* CrCoIr6 (space group P-6m2): r2SCAN meta-GGA incompressibility 311 GPa
* BaCoNpO₆ (space group #149): r2SCAN+U energy above hull (E_hull) 150 meV per atom, D_calc 6.42 g/cc